DFT results

DFT-r2SCAN predicts that a Zn atom (neighbours O at 1.91, 1.93 and 2.00 Å; H at 1.75 Å; nearest metal Zn at 2.82 Å; 1.75 Å from the defect) at an O vacancy holding one H (charge -1; as H on metal; the missing O was bonded to 1 In and 3 Zn; nearest metals Zn at 1.7 Å, Zn at 1.9 Å, Zn at 2.0 Å, In at 2.4 Å and Zn at 3.6 Å) in In-Ga-Zn oxide (amorphous, 1:1:4 metal atomic ratio) (remark: such values missed their lab check; a learned potential made the glass; it may ionize in a larger cell; metals trap two of the electrons, and in HSE06 such forms are almost never as stable as charge +1; includes a lasting rearrangement of the glass) has a quadrupole coupling C_Q of ⁶⁷Zn of -25.8 MHz and a field-gradient asymmetry η of 0.65.
LAK on r²SCAN geometries predicts that a Zn atom (bonded to 4 O; 1.57 Å from the defect) at an O vacancy (charge 0; the missing O was bonded to 1 In and 2 Zn; nearest metals Zn at 1.6 Å, In at 1.6 Å, Zn at 1.9 Å, Ga at 3.4 Å and Ga at 3.6 Å) in In-Ga-Zn oxide (amorphous, 1:2:1 metal atomic ratio) (remark: such values missed their lab check; a learned potential made the glass) has a quadrupole coupling C_Q of ⁶⁷Zn of 23.2 MHz.